Computed values

Formula; System; Theory; Remark; Log10 of the rate constant of the reaction from the adsorbed state in s⁻¹ (250 °C)
methylated amorphous SiO2 as a model for SiOCH, with 2.8 Si–CH3 nm⁻² and 1.4 OH nm⁻²; "reaction O-[C10H23Si]* + Ru(EtCp)2 → O-Ru(EtCp)* + [C10H23Si]EtCp (Ru(EtCp)2 = bis(ethylcyclopentadienyl)ruthenium) at a full inhibitor layer of (dimethylamino)dimethyl(octyl)silane (bound by SiMe2(nOct)(NMe2) + H* → SiC10H23* + C2H7N; 0.7 per nm²), 1.45 nm² cell, gas at 10 Pa"; transition-state theory on optB88-vdW//r²SCAN+rVV10; "not checked against measurements; a higher saddle may lie on the way; from a constrained structure, not a true saddle; one patch of a glass that a learned potential made; the slab may have a lower form; with estimated vibrations"; -19.3